Q: What does rev-vdW-DF2 give for AlBN2 (Pmmn, orthorhombic) (under 4 GPa)?
A: The longest B–neighbour distance in the first coordination sphere is 1.538 Å and the relative volume change is -6.502 %.

Task: estimate the DFT-PBEsol result for ordered Mn2In0.5Al0.5B2 (Cmmm, orthorhombic).
Answer: longest B–neighbour distance in the first coordination sphere 1.763 Å

Task: estimate the DFT-r2SCAN result for In2BSb3 (Imm2).
Answer: longest B–neighbour distance in the first coordination sphere 2.460 Å

Q: What does DFT-PBE give for Mg3FeB8 (Cmmm, orthorhombic) (+1.5% equibiaxial strain in (001))?
A: The longest B–neighbour distance in the first coordination sphere is 1.808 Å and the perpendicular strain ε_⊥ along the (001) normal is -0.354 %.

Q: What does DFT-r2SCAN give for ThOs2B2 (Fddd)?
A: The longest B–neighbour distance in the first coordination sphere is 2.168 Å.

Task: estimate the DFT-PBEsol result for CrMnB8 (C2/m) (+0.5% biaxial strain in the (001) plane).
Answer: longest B–neighbour distance in the first coordination sphere 2.200 Å and perpendicular strain ε_⊥ along the (001) normal -0.263 %

Task: estimate the rev-vdW-DF2 result for AlB3N4 (Pmm2, orthorhombic).
Answer: longest B–neighbour distance in the first coordination sphere 1.501 Å

Task: estimate the DFT (LDA) result for Fe3CoB2 (Fmm2, orthorhombic).
Answer: longest B–neighbour distance in the first coordination sphere 2.116 Å

Task: estimate the DFT-PBE result for manganese aluminum boride MAB phase (-2.4% uniaxial strain parallel to [100]).
Answer: longest B–neighbour distance in the first coordination sphere 1.733 Å and mean transverse strain ε_trans 0.915 %